* zincblende ZnSe in F-43m, cubic, germanium incorporated on the zinc sublattice (Ge(Zn)), charge +2, atom: Se with 1 Ge at 2.41 Å and 3 Zn at 2.57 Å, 2.4 Å from the defect: r2SCAN ΔSCF (remark: such values missed their lab check, which had only other elements) core-level Se 3d binding-energy shift (relative to the perfect crystal) 1.33 eV, initial-state part of the Se 3d shift (relative to the perfect crystal) 1.51 eV, final-state (screening) part of the Se 3d shift (relative to the perfect crystal) -0.18 eV